Calculated properties

[HSE06@PBE] HfY₂O₅ in #63, (001) face, film 5.4 angstroms in thickness: theoretical E_g = 4.0 eV
[DFT-PBEsol] RhMn in #221, (110) face, film 8.5 angstroms in thickness: average nearest-neighbour interatomic distance = 2.535 Å, slab thickness between the outermost nuclei = 6.467 Å, min. internuclear distance = 2.482 Å